Relaxed structures from a DFT study of HCHO adsorbed on Ru(0001) precovered with 2.0 CH2CHCHCH2 per nm²

They can include metastable forms and reference structures, such as a clean host or a free molecule. Learned potentials proposed many of the starting structures, and made any amorphous part.

A slab (C9H14ORu64), relaxed in rev-vdW-DF2 with the first 32 atoms held:
88
Lattice="10.8425 0 0 -5.4212 9.3898 0 0 0 22.5" pbc="T T F"
Ru 0 1.565 6
Ru 2.711 1.565 6
Ru 5.421 1.565 6
Ru 8.132 1.565 6
Ru -1.355 3.912 6
Ru 1.355 3.912 6
Ru 4.066 3.912 6
Ru 6.777 3.912 6
Ru -2.711 6.26 6
Ru 0 6.26 6
Ru 2.711 6.26 6
Ru 5.421 6.26 6
Ru -4.066 8.607 6
Ru -1.355 8.607 6
Ru 1.355 8.607 6
Ru 4.066 8.607 6
Ru 1.355 0.783 8.138
Ru 4.066 0.783 8.138
Ru 6.777 0.783 8.138
Ru 9.487 0.783 8.138
Ru 0 3.13 8.138
Ru 2.711 3.13 8.138
Ru 5.421 3.13 8.138
Ru 8.132 3.13 8.138
Ru -1.355 5.477 8.138
Ru 1.355 5.477 8.138
Ru 4.066 5.477 8.138
Ru 6.777 5.477 8.138
Ru -2.711 7.825 8.138
Ru 0 7.825 8.138
Ru 2.711 7.825 8.138
Ru 5.421 7.825 8.138
Ru 0.007 1.553 10.259
Ru 2.721 1.568 10.287
Ru 5.422 1.562 10.264
Ru 8.135 1.564 10.269
Ru -1.362 3.901 10.261
Ru 1.362 3.902 10.265
Ru 4.068 3.915 10.27
Ru 6.775 3.913 10.255
Ru 2.716 6.247 10.262
Ru -2.713 6.255 10.264
Ru 0.001 6.255 10.265
Ru 5.429 6.262 10.302
Ru -4.062 8.611 10.261
Ru -1.348 8.604 10.276
Ru 1.352 8.597 10.265
Ru 4.072 8.594 10.26
Ru 6.752 0.729 12.334
Ru 1.385 0.769 12.322
Ru 4.081 0.755 12.321
Ru -0.02 3.129 12.312
Ru 5.419 3.117 12.348
Ru -1.349 5.494 12.327
Ru 4.067 5.471 12.32
Ru -2.684 7.826 12.309
Ru -0.042 7.843 12.322
Ru 2.671 7.824 12.328
Ru 9.481 0.776 12.354
Ru 2.732 3.107 12.411
Ru 8.133 3.128 12.373
Ru 1.334 5.475 12.374
Ru 6.789 5.487 12.361
Ru 5.442 7.797 12.393
C 6.793 3.902 14.075
C 0.138 4.637 14.144
C 2.806 9.358 14.152
H -0.001 3.529 14.331
O 7.915 3.259 14.414
H 5.821 3.379 14.383
H 6.73 4.986 14.419
H 2.701 8.26 14.39
C 9.516 0.565 14.478
C 2.633 4.356 14.497
C 1.441 5.18 14.496
C 5.306 9.172 14.473
H 7.346 0.508 14.558
C 2.656 2.928 14.583
H -0.742 5.165 14.563
C 5.388 7.742 14.563
H 0.811 0.339 14.693
H 3.569 4.888 14.732
H 1.745 2.427 14.927
H 4.508 7.209 14.938
H 6.334 7.35 14.949
H 9.524 1.546 14.958
H 3.572 2.469 14.964
H 1.489 6.139 15.02

A slab (C9H14ORu64), relaxed in rev-vdW-DF2 with the first 32 atoms held:
88
Lattice="10.8425 0 0 -5.4212 9.3898 0 0 0 22.5" pbc="T T F"
Ru 0 1.565 6
Ru 2.711 1.565 6
Ru 5.421 1.565 6
Ru 8.132 1.565 6
Ru -1.355 3.912 6
Ru 1.355 3.912 6
Ru 4.066 3.912 6
Ru 6.777 3.912 6
Ru -2.711 6.26 6
Ru 0 6.26 6
Ru 2.711 6.26 6
Ru 5.421 6.26 6
Ru -4.066 8.607 6
Ru -1.355 8.607 6
Ru 1.355 8.607 6
Ru 4.066 8.607 6
Ru 1.355 0.783 8.138
Ru 4.066 0.783 8.138
Ru 6.777 0.783 8.138
Ru 9.487 0.783 8.138
Ru 0 3.13 8.138
Ru 2.711 3.13 8.138
Ru 5.421 3.13 8.138
Ru 8.132 3.13 8.138
Ru -1.355 5.477 8.138
Ru 1.355 5.477 8.138
Ru 4.066 5.477 8.138
Ru 6.777 5.477 8.138
Ru -2.711 7.825 8.138
Ru 0 7.825 8.138
Ru 2.711 7.825 8.138
Ru 5.421 7.825 8.138
Ru 6.791 3.918 10.25
Ru 0.012 1.563 10.279
Ru 2.718 1.556 10.253
Ru 5.43 1.552 10.27
Ru 8.144 1.558 10.268
Ru -1.347 3.914 10.277
Ru 1.353 3.903 10.285
Ru 4.072 3.917 10.27
Ru -2.714 6.247 10.285
Ru 0.013 6.241 10.256
Ru 2.71 6.258 10.281
Ru 5.418 6.25 10.254
Ru -4.061 8.597 10.259
Ru -1.354 8.604 10.271
Ru 1.368 8.606 10.269
Ru 4.07 8.603 10.278
Ru 4.048 0.777 12.34
Ru 6.82 0.81 12.33
Ru 9.531 0.772 12.328
Ru -0.028 3.137 12.322
Ru 2.683 3.116 12.349
Ru 5.434 3.125 12.346
Ru 8.168 3.095 12.344
Ru 1.374 5.436 12.336
Ru -1.345 5.474 12.342
Ru 4.071 5.48 12.323
Ru -2.719 7.804 12.324
Ru 5.444 7.858 12.308
Ru 1.334 0.799 12.398
Ru 6.765 5.497 12.396
Ru -0.019 7.828 12.365
Ru 2.737 7.842 12.392
C 2.391 1.607 14.131
C 6.783 2.434 14.164
H 2.605 2.783 14.212
C -1.145 7.066 14.169
O 3.516 0.87 14.316
C 1.371 7.1 14.348
H 7.771 2.912 14.419
H -1.141 5.958 14.387
H 1.355 5.979 14.411
C 5.586 3.208 14.47
C 5.591 4.649 14.467
C 0.097 7.759 14.485
H 6.779 1.401 14.571
C 6.75 5.486 14.563
H -2.053 7.545 14.582
C 2.64 7.737 14.574
H 4.61 5.113 14.676
H 1.617 1.475 14.914
H 4.742 2.685 14.925
H 6.572 6.499 14.938
H 7.664 5.028 14.955
H 3.449 7.11 14.958
H 0.039 8.726 14.993
H 2.621 8.736 15.022

A slab (C9H14ORu64), relaxed in rev-vdW-DF2 with the first 32 atoms held:
88
Lattice="10.8425 0 0 -5.4212 9.3898 0 0 0 22.5" pbc="T T F"
Ru 0 1.565 6
Ru 2.711 1.565 6
Ru 5.421 1.565 6
Ru 8.132 1.565 6
Ru -1.355 3.912 6
Ru 1.355 3.912 6
Ru 4.066 3.912 6
Ru 6.777 3.912 6
Ru -2.711 6.26 6
Ru 0 6.26 6
Ru 2.711 6.26 6
Ru 5.421 6.26 6
Ru -4.066 8.607 6
Ru -1.355 8.607 6
Ru 1.355 8.607 6
Ru 4.066 8.607 6
Ru 1.355 0.783 8.138
Ru 4.066 0.783 8.138
Ru 6.777 0.783 8.138
Ru 9.487 0.783 8.138
Ru 0 3.13 8.138
Ru 2.711 3.13 8.138
Ru 5.421 3.13 8.138
Ru 8.132 3.13 8.138
Ru -1.355 5.477 8.138
Ru 1.355 5.477 8.138
Ru 4.066 5.477 8.138
Ru 6.777 5.477 8.138
Ru -2.711 7.825 8.138
Ru 0 7.825 8.138
Ru 2.711 7.825 8.138
Ru 5.421 7.825 8.138
Ru 8.128 1.578 10.229
Ru -2.685 6.251 10.238
Ru 0.011 1.552 10.256
Ru 2.707 1.567 10.284
Ru 5.44 1.562 10.278
Ru -1.335 3.896 10.292
Ru 1.361 3.908 10.29
Ru 4.079 3.917 10.253
Ru 6.778 3.916 10.287
Ru -0.004 6.266 10.274
Ru 2.725 6.263 10.261
Ru 5.437 6.265 10.255
Ru -4.051 8.607 10.277
Ru -1.358 8.606 10.253
Ru 1.359 8.607 10.267
Ru 4.078 8.605 10.269
Ru 1.371 0.782 12.335
Ru 4.082 0.763 12.297
Ru 6.811 0.791 12.312
Ru 2.786 3.133 12.339
Ru 8.124 3.124 12.339
Ru -1.359 5.473 12.326
Ru 1.365 5.502 12.303
Ru 6.791 5.493 12.313
Ru 2.744 7.82 12.306
Ru 5.415 7.812 12.311
Ru 9.48 0.773 12.399
Ru 5.39 3.126 12.36
Ru 0.063 3.162 12.431
Ru 4.082 5.524 12.383
Ru -2.714 7.815 12.416
Ru 0.059 7.847 12.438
O 4.055 3.258 14.07
C 8.487 1.639 14.218
C -2.466 6.53 14.221
C 4.038 4.65 14.328
H -1.612 5.803 14.345
C 0.159 1.962 14.405
H 8.346 2.752 14.367
C 9.813 1.113 14.481
C -2.147 7.913 14.504
C -0.763 8.394 14.482
H 1.117 1.436 14.595
C 0.161 3.386 14.59
C 0.398 7.558 14.577
H 4.777 0.066 14.745
H 7.638 1.104 14.673
H -3.376 6.114 14.68
H 1.097 3.837 14.934
H 3.122 4.936 14.879
H 4.936 4.95 14.9
H 0.279 6.521 14.908
H 1.322 8.021 14.937
H 9.907 0.169 15.026
H -0.735 3.839 15.025
H -2.87 8.514 15.064

A slab (C9H14ORu64), relaxed in rev-vdW-DF2 with the first 32 atoms held:
88
Lattice="10.8425 0 0 -5.4212 9.3898 0 0 0 22.5" pbc="T T F"
Ru 0 1.565 6
Ru 2.711 1.565 6
Ru 5.421 1.565 6
Ru 8.132 1.565 6
Ru -1.355 3.912 6
Ru 1.355 3.912 6
Ru 4.066 3.912 6
Ru 6.777 3.912 6
Ru -2.711 6.26 6
Ru 0 6.26 6
Ru 2.711 6.26 6
Ru 5.421 6.26 6
Ru -4.066 8.607 6
Ru -1.355 8.607 6
Ru 1.355 8.607 6
Ru 4.066 8.607 6
Ru 1.355 0.783 8.138
Ru 4.066 0.783 8.138
Ru 6.777 0.783 8.138
Ru 9.487 0.783 8.138
Ru 0 3.13 8.138
Ru 2.711 3.13 8.138
Ru 5.421 3.13 8.138
Ru 8.132 3.13 8.138
Ru -1.355 5.477 8.138
Ru 1.355 5.477 8.138
Ru 4.066 5.477 8.138
Ru 6.777 5.477 8.138
Ru -2.711 7.825 8.138
Ru 0 7.825 8.138
Ru 2.711 7.825 8.138
Ru 5.421 7.825 8.138
Ru 2.712 1.572 10.244
Ru 8.145 1.554 10.24
Ru 0 1.565 10.281
Ru 5.418 1.554 10.277
Ru -1.347 3.911 10.264
Ru 1.359 3.897 10.283
Ru 4.07 3.915 10.267
Ru 6.791 3.909 10.26
Ru -2.71 6.258 10.265
Ru 0.013 6.251 10.256
Ru 2.71 6.258 10.267
Ru 5.443 6.26 10.269
Ru -4.055 8.603 10.277
Ru -1.356 8.612 10.274
Ru 1.361 8.602 10.271
Ru 4.072 8.605 10.287
Ru 6.794 0.794 12.322
Ru 9.517 0.783 12.337
Ru 0.004 3.143 12.313
Ru 5.401 3.147 12.323
Ru 1.372 5.422 12.334
Ru -1.35 5.483 12.327
Ru 4.058 5.475 12.296
Ru -2.727 7.794 12.334
Ru 5.445 7.846 12.319
Ru 1.324 0.782 12.37
Ru 4.075 0.796 12.37
Ru 8.168 3.124 12.391
Ru 2.712 3.174 12.365
Ru 6.73 5.49 12.417
Ru -0.013 7.835 12.362
Ru 2.739 7.815 12.379
C 2.709 1.566 14.058
C 7.93 1.788 14.174
C -1.172 7.032 14.152
H 6.957 1.221 14.327
H 5.682 3.347 14.334
C 6.641 3.955 14.296
H 1.296 5.878 14.35
C 1.344 7.006 14.303
O 3.828 0.92 14.407
H 1.728 1.054 14.37
H 2.645 2.653 14.402
H -1.192 5.922 14.368
C 7.859 3.203 14.501
C 2.637 7.593 14.547
C 0.09 7.691 14.478
H 8.773 1.24 14.628
C 6.5 5.356 14.585
H -2.069 7.521 14.581
H 5.514 5.694 14.914
H 3.415 6.908 14.9
H 0.062 8.645 15.01
H 8.662 3.655 15.091
H 7.328 5.839 15.115
H 2.646 8.557 15.066

A slab (C9H14ORu64), relaxed in rev-vdW-DF2 with the first 32 atoms held:
88
Lattice="10.8425 0 0 -5.4212 9.3898 0 0 0 22.5" pbc="T T F"
Ru 0 1.565 6
Ru 2.711 1.565 6
Ru 5.421 1.565 6
Ru 8.132 1.565 6
Ru -1.355 3.912 6
Ru 1.355 3.912 6
Ru 4.066 3.912 6
Ru 6.777 3.912 6
Ru -2.711 6.26 6
Ru 0 6.26 6
Ru 2.711 6.26 6
Ru 5.421 6.26 6
Ru -4.066 8.607 6
Ru -1.355 8.607 6
Ru 1.355 8.607 6
Ru 4.066 8.607 6
Ru 1.355 0.783 8.138
Ru 4.066 0.783 8.138
Ru 6.777 0.783 8.138
Ru 9.487 0.783 8.138
Ru 0 3.13 8.138
Ru 2.711 3.13 8.138
Ru 5.421 3.13 8.138
Ru 8.132 3.13 8.138
Ru -1.355 5.477 8.138
Ru 1.355 5.477 8.138
Ru 4.066 5.477 8.138
Ru 6.777 5.477 8.138
Ru -2.711 7.825 8.138
Ru 0 7.825 8.138
Ru 2.711 7.825 8.138
Ru 5.421 7.825 8.138
Ru 0.024 1.577 10.233
Ru -2.693 6.252 10.228
Ru -1.363 8.605 10.25
Ru 2.705 1.565 10.285
Ru 5.438 1.561 10.278
Ru 8.136 1.552 10.25
Ru -1.351 3.898 10.297
Ru 1.365 3.919 10.288
Ru 4.065 3.917 10.255
Ru 6.787 3.906 10.288
Ru -0.009 6.267 10.286
Ru 2.717 6.259 10.259
Ru 5.427 6.264 10.256
Ru -4.059 8.61 10.262
Ru 1.351 8.601 10.277
Ru 4.074 8.605 10.267
Ru 1.348 0.774 12.328
Ru 4.066 0.762 12.298
Ru 6.788 0.794 12.323
Ru 5.362 3.131 12.337
Ru -1.347 5.472 12.338
Ru 1.344 5.479 12.311
Ru 6.776 5.506 12.305
Ru 2.738 7.807 12.308
Ru 5.414 7.811 12.306
Ru 9.502 0.771 12.377
Ru 0.028 3.146 12.353
Ru 2.755 3.127 12.366
Ru 8.088 3.142 12.419
Ru 4.07 5.524 12.388
Ru -2.725 7.814 12.409
Ru 0.058 7.856 12.438
O 4.094 3.252 14.07
C -0.269 1.618 14.179
C -2.435 6.539 14.21
C 4.079 4.643 14.332
H -1.557 5.835 14.336
C 8.056 1.85 14.409
H -0.156 2.729 14.368
C 9.269 1.045 14.472
C -2.154 7.929 14.492
C -0.787 8.45 14.464
H 0.603 1.091 14.608
H 7.115 1.291 14.594
C 7.998 3.27 14.584
C 0.398 7.652 14.585
H 4.718 0.132 14.707
H -3.333 6.104 14.673
H 7.043 3.677 14.929
H 3.17 4.924 14.894
H 4.986 4.944 14.889
H 0.309 6.618 14.932
H 1.306 8.149 14.939
H 9.22 0.09 15.004
H -1.966 3.76 15.013
H -2.893 8.511 15.051
